Relaxed structures from a DFT study of Cu substituting for Ni at the coincidence interface of NiAl(110) with Ru(0001)

They can include metastable forms and reference structures, such as a clean host or a free molecule. Learned potentials proposed many of the starting structures, and made any amorphous part.

A periodic cell (Al56CuNi55Ru60), relaxed in r2SCAN with the first 31 atoms held:
172
Lattice="0 8.0993 0 -11.4542 -4.0497 0 -1.27 0 22.9982" pbc="T T T"
Ru -9.828 -2.694 18.972
Ru -12.131 -1.323 18.952
Ru -7.493 -1.332 18.971
Ru -9.79 0.001 18.965
Ru -5.289 0.001 19.039
Ru -12.131 1.324 18.952
Ru -7.493 1.334 18.971
Ru -2.93 1.272 18.964
Ru -9.828 2.695 18.972
Ru -5.188 2.766 18.962
Ru -12.036 4.05 19.011
Ru -7.566 4.05 18.987
Ru -5.188 5.334 18.962
Ru -2.93 6.829 18.964
Ru -2.924 4.05 19.089
Al -11.429 -2.161 21.174
Al -8.602 -2.043 21.175
Ni -7.287 0.001 21.225
Ni -4.118 0.001 21.246
Ni -1.669 0.001 21.24
Al -5.777 1.871 21.181
Al -8.602 2.044 21.175
Al -11.429 2.162 21.174
Al -2.874 2.252 21.186
Ni -9.928 4.05 21.223
Ni -4.55 4.05 21.21
Ni -1.196 4.05 21.193
Al -2.874 5.849 21.186
Al -5.777 6.229 21.181
Ni -10.062 0.001 21.402
Ni -7.091 4.05 21.38
Ni -8.773 -2.046 0.234
Ni -5.893 -2.005 0.237
Al -4.449 0.001 0.217
Ni -8.771 2.049 0.234
Ni -5.893 2.008 0.237
Ni -3.034 2.036 0.206
Ni -0.179 2.037 0.205
Al -10.225 4.05 0.2
Al -1.606 4.05 0.219
Ni -3.032 6.067 0.207
Ni -0.181 6.066 0.204
Al -10.211 0.002 0.301
Al -7.332 0.001 0.279
Al -1.612 0.003 0.302
Al -7.321 4.052 0.26
Al -4.454 4.052 0.313
Ni -8.777 4.051 2.246
Al -10.206 -2.027 2.264
Al -7.334 -2.024 2.272
Ni -8.769 0.001 2.289
Ni -5.888 0.001 2.261
Ni -3.046 0.001 2.281
Ni -0.173 0.001 2.272
Al -10.206 2.03 2.264
Al -7.334 2.026 2.272
Al -4.464 2.023 2.272
Al -1.609 2.027 2.264
Ni -5.901 4.051 2.29
Ni -3.024 4.05 2.285
Ni -0.191 4.051 2.281
Al -4.463 6.079 2.272
Al -1.609 6.075 2.264
Ni -11.633 -2.026 4.297
Ni -8.77 -2.02 4.295
Al -10.206 0 4.299
Al -7.326 0 4.298
Al -4.477 0 4.305
Al -1.611 0 4.296
Ni -11.633 2.026 4.297
Ni -8.77 2.019 4.294
Ni -5.903 2.031 4.301
Ni -3.039 2.025 4.306
Al -10.195 4.05 4.285
Al -7.347 4.049 4.294
Al -4.466 4.05 4.301
Al -1.609 4.05 4.303
Ni -5.903 6.069 4.3
Ni -3.039 6.074 4.306
Al -10.207 -2.028 6.33
Al -7.342 -2.025 6.324
Ni -11.644 -0.001 6.318
Ni -8.767 -0.002 6.311
Ni -5.909 -0.001 6.344
Ni -3.044 -0.002 6.322
Al -10.206 2.025 6.329
Al -7.342 2.022 6.324
Al -4.469 2.019 6.334
Al -1.608 2.026 6.337
Ni -11.617 4.048 6.297
Ni -8.788 4.048 6.319
Ni -5.904 4.048 6.31
Ni -3.032 4.048 6.328
Al -4.469 6.077 6.333
Al -1.608 6.07 6.337
Al -10.211 -0.003 8.286
Al -1.583 -0.003 8.269
Al -7.356 4.048 8.296
Al -4.471 4.046 8.311
Ni -11.638 -2.024 8.4
Ni -8.779 -2.041 8.371
Al -7.359 -0.002 8.358
Al -4.464 -0.001 8.366
Ni -11.634 2.02 8.402
Ni -8.78 2.037 8.37
Ni -5.911 1.999 8.36
Ni -3.033 2.039 8.4
Al -10.216 4.049 8.376
Al -1.601 4.049 8.381
Ni -5.908 6.097 8.36
Ni -3.036 6.056 8.399
Ni -5.939 4.046 10.177
Ni -8.884 -0.002 10.265
Cu -2.837 -0.001 10.333
Al -10.168 -2.215 10.414
Al -7.326 -1.957 10.424
Ni -11.359 0.002 10.388
Ni -5.94 -0.001 10.369
Al -7.329 1.953 10.425
Al -4.537 1.965 10.427
Al -10.166 2.216 10.414
Al -1.599 2.274 10.429
Ni -3.264 4.049 10.405
Ni -11.839 4.051 10.364
Ni -8.604 4.05 10.382
Al -1.602 5.827 10.427
Al -4.538 6.131 10.429
Ru -10.494 4.053 12.54
Ru -1.403 4.055 12.525
Ru -10.563 -1.271 12.639
Ru -5.949 -1.348 12.627
Ru -8.18 0.005 12.605
Ru -3.727 0.006 12.643
Ru -10.563 1.279 12.64
Ru -1.363 1.291 12.647
Ru -5.949 1.356 12.629
Ru -8.277 2.737 12.634
Ru -3.626 2.709 12.643
Ru -5.948 4.057 12.627
Ru -8.277 5.371 12.634
Ru -3.625 5.397 12.646
Ru -1.363 6.815 12.644
Ru -9.8 -2.691 14.737
Ru -12.091 -1.349 14.718
Ru -7.501 -1.349 14.74
Ru -9.763 0.004 14.728
Ru -2.917 1.346 14.729
Ru -12.091 1.355 14.717
Ru -7.5 1.356 14.743
Ru -9.801 2.697 14.737
Ru -5.203 2.715 14.726
Ru -7.498 4.054 14.714
Ru -5.203 5.392 14.73
Ru -2.918 6.761 14.727
Ru -5.23 0.004 14.754
Ru -12.063 4.051 14.785
Ru -2.923 4.051 14.775
Ru -3.705 0.002 16.84
Ru -10.533 4.051 16.844
Ru -1.39 4.052 16.816
Ru -5.963 -1.356 16.862
Ru -10.556 -1.338 16.873
Ru -8.253 0 16.877
Ru -10.556 1.339 16.875
Ru -1.385 1.345 16.884
Ru -5.962 1.359 16.862
Ru -8.264 2.704 16.863
Ru -3.668 2.699 16.879
Ru -5.991 4.05 16.884
Ru -8.264 5.397 16.866
Ru -3.667 5.403 16.879
Ru -1.385 6.757 16.883

A periodic cell (Al56CuNi55Ru60), relaxed in r2SCAN with the first 31 atoms held:
172
Lattice="0 8.0993 0 -11.4542 -4.0497 0 -1.27 0 22.9982" pbc="T T T"
Ru -9.828 -2.694 18.972
Ru -12.131 -1.323 18.952
Ru -7.493 -1.332 18.971
Ru -9.79 0.001 18.965
Ru -5.289 0.001 19.039
Ru -12.131 1.324 18.952
Ru -7.493 1.334 18.971
Ru -2.93 1.272 18.964
Ru -9.828 2.695 18.972
Ru -5.188 2.766 18.962
Ru -12.036 4.05 19.011
Ru -7.566 4.05 18.987
Ru -5.188 5.334 18.962
Ru -2.93 6.829 18.964
Ru -2.924 4.05 19.089
Al -11.429 -2.161 21.174
Al -8.602 -2.043 21.175
Ni -7.287 0.001 21.225
Ni -4.118 0.001 21.246
Ni -1.669 0.001 21.24
Al -5.777 1.871 21.181
Al -8.602 2.044 21.175
Al -11.429 2.162 21.174
Al -2.874 2.252 21.186
Ni -9.928 4.05 21.223
Ni -4.55 4.05 21.21
Ni -1.196 4.05 21.193
Al -2.874 5.849 21.186
Al -5.777 6.229 21.181
Ni -10.062 0.001 21.402
Ni -7.091 4.05 21.38
Ni -8.774 -2.046 0.234
Ni -5.894 -2.005 0.237
Al -4.45 0.001 0.217
Ni -8.772 2.049 0.234
Ni -5.895 2.008 0.237
Ni -3.035 2.036 0.206
Ni -0.179 2.037 0.204
Al -10.226 4.05 0.201
Al -1.607 4.05 0.218
Ni -3.033 6.067 0.207
Ni -0.181 6.066 0.204
Al -10.21 0.003 0.301
Al -7.333 0.001 0.279
Al -1.613 0.003 0.302
Al -7.323 4.052 0.261
Al -4.456 4.052 0.313
Ni -8.778 4.052 2.248
Al -10.206 -2.027 2.266
Al -7.337 -2.023 2.273
Ni -8.77 0.002 2.29
Ni -5.892 0.002 2.262
Ni -3.047 0.002 2.282
Ni -0.173 0.002 2.274
Al -10.206 2.031 2.265
Al -7.337 2.026 2.274
Al -4.467 2.023 2.27
Al -1.61 2.028 2.263
Ni -5.905 4.052 2.289
Ni -3.026 4.051 2.282
Ni -0.19 4.052 2.279
Al -4.466 6.079 2.27
Al -1.61 6.075 2.263
Ni -11.635 -2.025 4.297
Ni -8.772 -2.021 4.301
Al -10.206 0 4.299
Al -7.329 0.001 4.302
Al -4.48 0 4.301
Al -1.611 0.001 4.297
Ni -11.635 2.026 4.297
Ni -8.772 2.022 4.299
Ni -5.906 2.031 4.301
Ni -3.042 2.023 4.301
Al -10.2 4.05 4.29
Al -7.349 4.05 4.295
Al -4.468 4.05 4.301
Al -1.614 4.05 4.296
Ni -5.906 6.069 4.3
Ni -3.042 6.078 4.301
Al -10.21 -2.029 6.332
Al -7.345 -2.022 6.329
Ni -11.656 0 6.302
Ni -8.771 -0.001 6.318
Ni -5.9 -0.001 6.344
Ni -3.049 -0.001 6.316
Al -10.21 2.028 6.332
Al -7.346 2.021 6.329
Al -4.472 2.021 6.33
Al -1.611 2.025 6.333
Ni -11.627 4.049 6.311
Ni -8.787 4.049 6.321
Ni -5.911 4.049 6.31
Ni -3.031 4.049 6.322
Al -4.472 6.077 6.329
Al -1.611 6.073 6.333
Al -10.236 -0.001 8.263
Al -7.349 -0.001 8.344
Al -1.607 -0.002 8.288
Al -7.353 4.049 8.304
Al -4.466 4.048 8.301
Ni -11.644 -2.022 8.4
Ni -8.785 -2.041 8.388
Al -4.454 0 8.382
Ni -11.642 2.02 8.401
Ni -8.786 2.039 8.386
Ni -5.908 1.999 8.361
Ni -3.039 2.038 8.385
Al -10.224 4.05 8.375
Al -1.61 4.05 8.381
Ni -5.906 6.098 8.36
Ni -3.041 6.059 8.384
Ni -5.901 4.047 10.176
Cu -8.942 -0.001 10.292
Ni -2.889 0 10.306
Al -10.21 -2.253 10.424
Al -7.3 -1.985 10.425
Ni -11.409 0.002 10.371
Ni -5.944 0 10.37
Al -4.51 1.935 10.426
Al -7.303 1.984 10.426
Al -1.642 2.239 10.418
Al -10.209 2.255 10.424
Ni -3.26 4.05 10.401
Ni -11.894 4.051 10.38
Ni -8.598 4.051 10.385
Al -1.644 5.863 10.416
Al -4.51 6.164 10.427
Ru -10.492 4.053 12.535
Ru -1.401 4.055 12.527
Ru -10.559 -1.269 12.639
Ru -5.943 -1.349 12.627
Ru -8.17 0.005 12.634
Ru -3.719 0.007 12.619
Ru -10.558 1.277 12.64
Ru -1.361 1.29 12.645
Ru -5.944 1.356 12.628
Ru -8.275 2.732 12.635
Ru -3.625 2.714 12.64
Ru -5.95 4.057 12.625
Ru -8.276 5.376 12.635
Ru -3.626 5.392 12.643
Ru -1.361 6.816 12.642
Ru -9.799 -2.691 14.737
Ru -7.497 -1.353 14.747
Ru -12.088 -1.348 14.718
Ru -9.765 0.004 14.734
Ru -2.918 1.344 14.723
Ru -12.088 1.354 14.717
Ru -7.496 1.36 14.749
Ru -9.8 2.697 14.737
Ru -5.201 2.716 14.726
Ru -7.498 4.054 14.714
Ru -5.201 5.392 14.73
Ru -2.919 6.762 14.721
Ru -5.226 0.004 14.753
Ru -12.062 4.052 14.781
Ru -2.921 4.051 14.775
Ru -3.704 0.001 16.837
Ru -10.534 4.051 16.844
Ru -1.39 4.053 16.814
Ru -5.961 -1.357 16.863
Ru -10.556 -1.338 16.874
Ru -8.252 0 16.877
Ru -10.556 1.34 16.876
Ru -1.385 1.345 16.883
Ru -5.959 1.36 16.863
Ru -8.264 2.705 16.864
Ru -3.667 2.699 16.878
Ru -5.99 4.05 16.885
Ru -8.264 5.397 16.866
Ru -3.666 5.404 16.877
Ru -1.385 6.757 16.882

A periodic cell (Al56CuNi55Ru60), relaxed in r2SCAN with the first 31 atoms held:
172
Lattice="0 8.0993 0 -11.4542 -4.0497 0 -1.27 0 22.9982" pbc="T T T"
Ru -9.828 -2.694 18.972
Ru -12.131 -1.323 18.952
Ru -7.493 -1.332 18.971
Ru -9.79 0.001 18.965
Ru -5.289 0.001 19.039
Ru -12.131 1.324 18.952
Ru -7.493 1.334 18.971
Ru -2.93 1.272 18.964
Ru -9.828 2.695 18.972
Ru -5.188 2.766 18.962
Ru -12.036 4.05 19.011
Ru -7.566 4.05 18.987
Ru -5.188 5.334 18.962
Ru -2.93 6.829 18.964
Ru -2.924 4.05 19.089
Al -11.429 -2.161 21.174
Al -8.602 -2.043 21.175
Ni -7.287 0.001 21.225
Ni -4.118 0.001 21.246
Ni -1.669 0.001 21.24
Al -5.777 1.871 21.181
Al -8.602 2.044 21.175
Al -11.429 2.162 21.174
Al -2.874 2.252 21.186
Ni -9.928 4.05 21.223
Ni -4.55 4.05 21.21
Ni -1.196 4.05 21.193
Al -2.874 5.849 21.186
Al -5.777 6.229 21.181
Ni -10.062 0.001 21.402
Ni -7.091 4.05 21.38
Ni -8.769 -2.046 0.234
Ni -5.891 -2.004 0.236
Al -4.446 0.001 0.218
Ni -8.768 2.049 0.234
Ni -5.89 2.008 0.237
Ni -3.032 2.037 0.206
Ni -0.176 2.038 0.205
Al -10.222 4.05 0.2
Al -1.603 4.05 0.217
Ni -3.03 6.067 0.207
Ni -0.178 6.066 0.204
Al -10.206 0.003 0.301
Al -7.329 0.001 0.28
Al -1.61 0.003 0.302
Al -7.319 4.052 0.26
Al -4.452 4.052 0.312
Ni -8.77 4.052 2.246
Al -10.199 -2.027 2.265
Al -7.328 -2.023 2.273
Ni -8.762 0.002 2.291
Ni -5.884 0.002 2.265
Ni -3.04 0.002 2.284
Ni -0.166 0.002 2.272
Al -10.199 2.031 2.265
Al -7.328 2.027 2.273
Al -4.459 2.024 2.271
Al -1.602 2.028 2.263
Ni -5.897 4.052 2.288
Ni -3.019 4.051 2.281
Ni -0.183 4.052 2.279
Al -4.459 6.08 2.271
Al -1.603 6.076 2.263
Ni -11.624 -2.025 4.296
Ni -8.761 -2.019 4.297
Al -10.196 0.001 4.3
Al -7.317 0.001 4.303
Al -4.469 0.001 4.306
Al -1.6 0.001 4.297
Ni -11.624 2.027 4.296
Ni -8.761 2.021 4.296
Ni -5.895 2.031 4.305
Ni -3.03 2.024 4.301
Al -10.19 4.051 4.286
Al -7.338 4.051 4.293
Al -4.457 4.051 4.298
Al -1.598 4.051 4.295
Ni -5.895 6.072 4.303
Ni -3.03 6.078 4.302
Al -10.196 -2.026 6.33
Al -7.328 -2.021 6.329
Ni -11.634 0 6.313
Ni -8.756 0 6.315
Ni -3.034 0 6.322
Al -10.195 2.026 6.33
Al -7.329 2.022 6.329
Al -4.458 2.02 6.335
Al -1.596 2.025 6.334
Ni -11.612 4.049 6.309
Ni -5.893 4.05 6.305
Ni -3.008 4.049 6.309
Ni -8.783 4.05 6.31
Al -4.458 6.08 6.334
Al -1.596 6.074 6.334
Ni -5.891 0 6.352
Al -10.203 -0.001 8.285
Al -1.585 -0.001 8.288
Al -4.434 4.049 8.272
Al -7.351 4.05 8.274
Ni -11.625 -2.021 8.397
Ni -8.767 -2.043 8.377
Al -7.349 0 8.361
Al -4.43 0.002 8.388
Ni -11.622 2.021 8.398
Ni -8.767 2.044 8.376
Ni -5.891 2.003 8.378
Ni -3.018 2.041 8.394
Al -10.206 4.051 8.376
Al -1.588 4.051 8.38
Ni -5.888 6.096 8.377
Ni -3.021 6.058 8.392
Cu -5.885 4.05 10.188
Ni -8.904 0 10.27
Ni -2.809 0.003 10.329
Al -10.16 -2.218 10.416
Al -7.332 -1.928 10.433
Ni -11.378 0.003 10.382
Ni -5.94 0.001 10.367
Al -7.334 1.929 10.435
Al -4.466 1.889 10.436
Al -10.159 2.222 10.416
Al -1.607 2.253 10.42
Ni -11.825 4.052 10.368
Ni -8.578 4.051 10.373
Ni -3.26 4.051 10.393
Al -1.609 5.851 10.418
Al -4.464 6.214 10.437
Ru -10.494 4.053 12.541
Ru -1.406 4.055 12.525
Ru -5.948 -1.354 12.627
Ru -10.568 -1.27 12.636
Ru -8.182 0.005 12.607
Ru -3.728 0.006 12.612
Ru -10.568 1.278 12.637
Ru -1.371 1.285 12.641
Ru -5.948 1.361 12.629
Ru -8.278 2.735 12.635
Ru -3.635 2.717 12.643
Ru -8.279 5.372 12.635
Ru -3.635 5.389 12.646
Ru -1.37 6.821 12.639
Ru -5.959 4.055 12.667
Ru -9.804 -2.69 14.736
Ru -12.094 -1.348 14.716
Ru -7.503 -1.349 14.741
Ru -9.766 0.004 14.726
Ru -2.923 1.344 14.723
Ru -12.093 1.354 14.716
Ru -7.502 1.356 14.744
Ru -9.805 2.696 14.737
Ru -5.203 2.71 14.736
Ru -7.507 4.054 14.724
Ru -5.204 5.397 14.739
Ru -2.923 6.762 14.721
Ru -5.231 0.003 14.754
Ru -12.064 4.052 14.776
Ru -2.924 4.051 14.778
Ru -3.705 0.001 16.838
Ru -10.536 4.051 16.844
Ru -1.392 4.052 16.816
Ru -5.965 -1.355 16.863
Ru -10.558 -1.337 16.873
Ru -8.255 0 16.877
Ru -10.558 1.339 16.875
Ru -1.386 1.344 16.882
Ru -5.963 1.358 16.864
Ru -8.267 2.702 16.865
Ru -3.668 2.698 16.88
Ru -5.993 4.05 16.886
Ru -8.267 5.399 16.866
Ru -3.667 5.404 16.88
Ru -1.387 6.757 16.88

A periodic cell (Al56CuNi55Ru60), relaxed in r2SCAN with the first 31 atoms held:
172
Lattice="0 8.0993 0 -11.4542 -4.0497 0 -1.27 0 22.9982" pbc="T T T"
Ru -9.828 -2.694 18.972
Ru -12.131 -1.323 18.952
Ru -7.493 -1.332 18.971
Ru -9.79 0.001 18.965
Ru -5.289 0.001 19.039
Ru -12.131 1.324 18.952
Ru -7.493 1.334 18.971
Ru -2.93 1.272 18.964
Ru -9.828 2.695 18.972
Ru -5.188 2.766 18.962
Ru -12.036 4.05 19.011
Ru -7.566 4.05 18.987
Ru -5.188 5.334 18.962
Ru -2.93 6.829 18.964
Ru -2.924 4.05 19.089
Al -11.429 -2.161 21.174
Al -8.602 -2.043 21.175
Ni -7.287 0.001 21.225
Ni -4.118 0.001 21.246
Ni -1.669 0.001 21.24
Al -5.777 1.871 21.181
Al -8.602 2.044 21.175
Al -11.429 2.162 21.174
Al -2.874 2.252 21.186
Ni -9.928 4.05 21.223
Ni -4.55 4.05 21.21
Ni -1.196 4.05 21.193
Al -2.874 5.849 21.186
Al -5.777 6.229 21.181
Ni -10.062 0.001 21.402
Ni -7.091 4.05 21.38
Ni -8.768 -2.046 0.234
Ni -5.888 -2.005 0.237
Al -4.443 0.001 0.217
Ni -8.766 2.049 0.235
Ni -5.888 2.008 0.237
Ni -3.029 2.036 0.206
Ni -0.173 2.038 0.204
Al -10.22 4.05 0.2
Al -1.6 4.05 0.218
Ni -3.026 6.067 0.207
Ni -0.175 6.065 0.203
Al -10.205 0.003 0.301
Al -7.327 0.001 0.279
Al -1.606 0.003 0.302
Al -7.317 4.052 0.26
Al -4.448 4.052 0.312
Ni -8.768 4.051 2.246
Al -10.196 -2.028 2.266
Al -7.324 -2.024 2.272
Ni -8.759 0.002 2.29
Ni -5.879 0.001 2.261
Ni -3.034 0.002 2.281
Ni -0.162 0.002 2.273
Al -10.196 2.031 2.266
Al -7.324 2.026 2.272
Al -4.454 2.023 2.27
Al -1.597 2.027 2.264
Ni -5.892 4.051 2.288
Ni -3.013 4.051 2.284
Ni -0.18 4.051 2.281
Al -4.453 6.079 2.269
Al -1.597 6.075 2.264
Ni -11.619 -2.024 4.3
Ni -8.754 -2.019 4.295
Al -10.19 0 4.298
Al -7.31 0 4.301
Al -4.464 0 4.3
Al -1.592 0 4.297
Ni -11.619 2.023 4.301
Ni -8.754 2.019 4.294
Ni -5.887 2.031 4.3
Ni -3.024 2.023 4.301
Al -10.183 4.05 4.29
Al -7.331 4.05 4.291
Al -4.449 4.05 4.3
Al -1.596 4.05 4.301
Ni -5.887 6.068 4.299
Ni -3.024 6.077 4.301
Al -10.188 -2.03 6.329
Al -7.318 -2.023 6.322
Ni -11.625 -0.001 6.315
Ni -8.75 -0.002 6.313
Ni -5.877 -0.002 6.349
Ni -3.033 -0.002 6.308
Al -10.187 2.027 6.329
Al -7.319 2.02 6.322
Al -4.448 2.02 6.333
Al -1.59 2.026 6.336
Ni -11.606 4.048 6.314
Ni -8.758 4.048 6.316
Ni -5.885 4.048 6.306
Ni -3.01 4.048 6.326
Al -4.448 6.076 6.332
Al -1.59 6.07 6.336
Al -10.189 -0.002 8.289
Al -7.328 -0.002 8.346
Al -1.593 -0.003 8.272
Al -7.324 4.048 8.303
Al -4.444 4.046 8.303
Ni -11.616 -2.022 8.402
Ni -8.752 -2.043 8.364
Al -4.425 -0.001 8.39
Ni -11.614 2.019 8.404
Ni -8.753 2.039 8.363
Ni -5.88 2.001 8.359
Ni -3.009 2.036 8.398
Al -10.18 4.049 8.359
Al -1.581 4.049 8.382
Ni -5.877 6.094 8.359
Ni -3.012 6.059 8.397
Ni -8.829 -0.003 10.246
Ni -5.889 4.046 10.182
Ni -2.826 -0.001 10.323
Al -10.112 -2.178 10.409
Al -7.289 -1.979 10.422
Ni -11.347 0.001 10.389
Ni -5.948 -0.001 10.369
Al -4.489 1.918 10.427
Al -7.292 1.976 10.423
Al -10.11 2.177 10.409
Al -1.617 2.279 10.431
Cu -11.833 4.05 10.395
Ni -8.594 4.05 10.383
Ni -3.271 4.049 10.409
Al -1.62 5.822 10.43
Al -4.489 6.179 10.429
Ru -10.487 4.053 12.549
Ru -1.411 4.055 12.522
Ru -10.578 -1.275 12.64
Ru -5.952 -1.347 12.627
Ru -8.191 0.006 12.605
Ru -3.727 0.006 12.616
Ru -10.578 1.284 12.641
Ru -5.952 1.355 12.628
Ru -8.28 2.731 12.634
Ru -3.64 2.715 12.645
Ru -5.964 4.057 12.632
Ru -8.281 5.376 12.634
Ru -3.641 5.39 12.648
Ru -1.384 6.815 12.649
Ru -1.384 1.291 12.652
Ru -9.805 -2.69 14.738
Ru -12.098 -1.349 14.722
Ru -7.506 -1.348 14.739
Ru -9.772 0.004 14.722
Ru -2.926 1.345 14.728
Ru -12.098 1.355 14.722
Ru -7.505 1.355 14.742
Ru -9.807 2.696 14.739
Ru -5.21 2.715 14.727
Ru -7.507 4.055 14.718
Ru -5.211 5.393 14.731
Ru -2.926 6.761 14.726
Ru -5.234 0.004 14.753
Ru -12.068 4.052 14.776
Ru -2.928 4.051 14.778
Ru -3.708 0.002 16.836
Ru -10.538 4.051 16.843
Ru -1.395 4.052 16.818
Ru -5.967 -1.356 16.862
Ru -10.558 -1.338 16.872
Ru -8.257 0 16.877
Ru -10.559 1.339 16.874
Ru -1.388 1.344 16.883
Ru -5.965 1.359 16.862
Ru -8.267 2.703 16.864
Ru -3.672 2.699 16.879
Ru -5.994 4.05 16.885
Ru -8.267 5.399 16.866
Ru -3.671 5.404 16.879
Ru -1.388 6.758 16.882

A periodic cell (Al56CuNi55Ru60), relaxed in r2SCAN with the first 31 atoms held:
172
Lattice="0 8.0993 0 -11.4542 -4.0497 0 -1.27 0 22.9982" pbc="T T T"
Ru -9.828 -2.694 18.972
Ru -12.131 -1.323 18.952
Ru -7.493 -1.332 18.971
Ru -9.79 0.001 18.965
Ru -5.289 0.001 19.039
Ru -12.131 1.324 18.952
Ru -7.493 1.334 18.971
Ru -2.93 1.272 18.964
Ru -9.828 2.695 18.972
Ru -5.188 2.766 18.962
Ru -12.036 4.05 19.011
Ru -7.566 4.05 18.987
Ru -5.188 5.334 18.962
Ru -2.93 6.829 18.964
Ru -2.924 4.05 19.089
Al -11.429 -2.161 21.174
Al -8.602 -2.043 21.175
Ni -7.287 0.001 21.225
Ni -4.118 0.001 21.246
Ni -1.669 0.001 21.24
Al -5.777 1.871 21.181
Al -8.602 2.044 21.175
Al -11.429 2.162 21.174
Al -2.874 2.252 21.186
Ni -9.928 4.05 21.223
Ni -4.55 4.05 21.21
Ni -1.196 4.05 21.193
Al -2.874 5.849 21.186
Al -5.777 6.229 21.181
Ni -10.062 0.001 21.402
Ni -7.091 4.05 21.38
Ni -8.781 -2.046 0.235
Ni -5.901 -2.005 0.237
Al -4.457 0.001 0.218
Ni -8.779 2.049 0.234
Ni -5.901 2.008 0.237
Ni -3.042 2.036 0.207
Ni -0.187 2.036 0.204
Al -10.233 4.05 0.2
Al -1.614 4.05 0.218
Ni -3.04 6.067 0.207
Ni -0.189 6.066 0.204
Al -10.218 0.002 0.3
Al -7.339 0 0.279
Al -1.62 0.002 0.302
Al -7.33 4.051 0.26
Al -4.462 4.051 0.313
Ni -8.793 4.051 2.247
Al -10.221 -2.028 2.265
Al -7.35 -2.024 2.272
Ni -8.786 0.001 2.289
Ni -5.905 0.001 2.263
Ni -3.061 0.001 2.282
Ni -0.187 0.001 2.274
Al -10.222 2.03 2.265
Al -7.35 2.026 2.272
Al -4.48 2.022 2.271
Al -1.623 2.027 2.264
Ni -5.918 4.051 2.288
Ni -3.039 4.05 2.283
Ni -0.206 4.051 2.28
Al -4.48 6.079 2.27
Al -1.623 6.074 2.264
Ni -11.655 -2.029 4.301
Ni -8.793 -2.02 4.295
Al -10.229 0 4.3
Al -7.348 0 4.298
Al -4.503 0 4.305
Al -1.632 0 4.295
Ni -11.655 2.028 4.301
Ni -8.793 2.019 4.294
Ni -5.928 2.031 4.3
Ni -3.063 2.022 4.301
Al -10.218 4.05 4.289
Al -7.371 4.049 4.293
Al -4.489 4.05 4.298
Al -1.631 4.049 4.302
Ni -5.928 6.068 4.299
Ni -3.063 6.077 4.301
Al -10.234 -2.029 6.333
Al -7.375 -2.025 6.328
Ni -11.671 -0.001 6.321
Ni -8.79 -0.002 6.306
Ni -3.072 -0.002 6.317
Al -10.234 2.026 6.333
Al -7.375 2.022 6.328
Al -4.503 2.019 6.328
Al -1.636 2.026 6.332
Ni -11.652 4.048 6.309
Ni -8.816 4.048 6.321
Ni -5.937 4.048 6.305
Ni -3.066 4.048 6.321
Al -4.503 6.078 6.327
Al -1.636 6.07 6.333
Ni -5.942 -0.002 6.352
Al -10.234 -0.003 8.273
Al -1.637 -0.003 8.291
Al -7.388 4.048 8.296
Al -4.508 4.047 8.307
Ni -11.673 -2.027 8.402
Ni -8.819 -2.04 8.389
Al -7.399 -0.002 8.376
Al -4.494 -0.001 8.365
Ni -11.671 2.022 8.404
Ni -8.82 2.036 8.387
Ni -5.948 2.001 8.358
Ni -3.073 2.041 8.374
Al -10.253 4.049 8.378
Al -1.652 4.049 8.367
Ni -5.946 6.094 8.357
Ni -3.076 6.055 8.373
Ni -5.963 4.047 10.179
Ni -8.966 -0.002 10.295
Ni -2.972 -0.001 10.277
Al -10.207 -2.263 10.428
Al -7.354 -1.935 10.428
Cu -11.433 0.001 10.408
Ni -5.932 0 10.37
Al -7.357 1.932 10.428
Al -4.557 1.965 10.42
Al -1.712 2.197 10.412
Al -10.206 2.264 10.428
Ni -8.595 4.05 10.39
Ni -3.277 4.049 10.397
Ni -11.932 4.05 10.388
Al -1.713 5.903 10.411
Al -4.557 6.132 10.422
Ru -10.484 4.052 12.529
Ru -1.405 4.055 12.54
Ru -10.535 -1.279 12.647
Ru -5.937 -1.346 12.628
Ru -8.166 0.004 12.612
Ru -3.706 0.006 12.618
Ru -10.536 1.286 12.648
Ru -1.341 1.297 12.648
Ru -5.938 1.353 12.629
Ru -8.261 2.739 12.638
Ru -3.617 2.708 12.637
Ru -5.932 4.056 12.629
Ru -8.262 5.368 12.638
Ru -3.618 5.397 12.641
Ru -1.341 6.809 12.645
Ru -9.792 -2.689 14.736
Ru -7.49 -1.351 14.744
Ru -12.08 -1.347 14.717
Ru -9.754 0.003 14.743
Ru -5.217 0.003 14.748
Ru -2.909 1.343 14.722
Ru -12.079 1.352 14.717
Ru -7.489 1.357 14.747
Ru -9.793 2.695 14.736
Ru -5.194 2.714 14.728
Ru -7.488 4.054 14.717
Ru -5.193 5.393 14.731
Ru -2.909 6.763 14.72
Ru -12.057 4.051 14.786
Ru -2.915 4.051 14.77
Ru -3.699 0.002 16.837
Ru -10.528 4.051 16.843
Ru -1.386 4.053 16.815
Ru -5.957 -1.356 16.862
Ru -10.552 -1.338 16.875
Ru -8.246 0 16.878
Ru -10.552 1.34 16.877
Ru -1.381 1.345 16.883
Ru -5.955 1.358 16.863
Ru -8.259 2.704 16.864
Ru -3.663 2.699 16.877
Ru -5.986 4.049 16.885
Ru -8.259 5.397 16.867
Ru -3.662 5.403 16.877
Ru -1.381 6.757 16.882
